Computed values

CoSnO4 in P21/c
functional: r2SCAN+U+rVV10
calculated band gap: 0.6 eV

HgZnF4 in P2/c
functional: DFT (r2SCAN)
calculated band gap: 2.4 eV

PdMg2F6 in P-31m, #162
functional: hybrid DFT (HSE06)
calculated band gap: 4.5 eV

WIn3O6 in P-1, #2
functional: hybrid DFT (HSE06)
calculated band gap: 0.0 eV

PtS in R-3c
functional: hybrid DFT (HSE06)
calculated band gap: 1.8 eV
measured: PtS (P42/mmc): band gap = 0.64 eV (thermal gap)

manganese monosulfide (MnS) in P-3m1, #164
functional: hybrid DFT (HSE06)
calculated band gap: 3.1 eV

TcRePb2O6 in Imma, #74
functional: hybrid DFT (HSE06)
calculated band gap: 0.0 eV

NaSrRuTcO6 in R3
functional: hybrid DFT (HSE06)
calculated band gap: 0.9 eV

Al4Fe16Ge3O32 in P1, #1
functional: hybrid DFT (HSE06)
calculated band gap: 0.9 eV

Sr3ZrO5 in Pnma
functional: DFT (r2SCAN)
calculated band gap: 4.2 eV

Ba4CeIr2O12 in R-3m
functional: hybrid DFT (HSE06)
calculated band gap: 2.1 eV

lithium manganese(III) oxide (LiMnO2) in C2/c, #15
functional: r2SCAN+U
calculated band gap: 1.5 eV

Hg5PtPd2Te in P-4m2, #115
functional: hybrid DFT (HSE06)
calculated band gap: 0.0 eV

CaRbSb in P4/nmm, #129
functional: G0W0 with spin-orbit coupling
calculated band gap: 2.6 eV

AlSeF7 in P3
functional: DFT (r2SCAN)
calculated band gap: 6.2 eV

SrMo6Se6 in P-1
functional: hybrid DFT (HSE06)
calculated band gap: 0.3 eV